Calculated properties

Compound, Space group, Case, Theory, Remark, Result
gallium phosphide, #136, "Se_{P}, 1 out of 16", DFT (r2SCAN), -, substitution energy E_sub 0.74 eV
CoNi2Al2, -, "(10-11) film, about 9 Å thick (on the ordered crystal's own axes), with Cu for the outermost Al", hybrid DFT (HSE06), -, magnetic moment 0.51 μB per atom
Ag4Zn5, I4/mmm, "(100) surface, 8.2 Å film", DFT-LDA, -, work function Φ 4.00 eV
Ba2InGa3, #69, "neutral v_{In}, pure-element reservoirs, 24-atom supercell", hybrid DFT (HSE06), doubtful: it includes the strain energy of another functional's geometry, formation energy E_f 1.57 eV
BaSr2GaO4F, #140, "Ge_{Ga}, 1 out of 4", BEEF-vdW, -, net μ_spin per cell 1.003 μB; maximum site-projected spin moment 0.203 μB
CaAg2Ge2, I4/mmm, "neutral Ge-on-Ag antisite, 25-atom cell, from the pure elements", rSCAN, doubtful: it includes the strain energy of another functional's geometry, formation energy E_f 0.35 eV
CaIrP, #198, -, N12, -, density of states within about 0.4 eV of the Fermi energy 0.269 states/eV per atom
Fe8Au, C2/m, -, DFT (PBEsol), -, magnetic moment 2.22 μB per atom